α-quartz SiO2 (P3221), P on O's site, charge 0, spin 1/2, about C1 symmetry, nucleus: O with 2 Si at 1.61 Å, 3.13 Å from the atom with the most spin
functional: HSE06 hybrid DFT
p-projected spin magnetization within the atom's PAW sphere: 0.016 electrons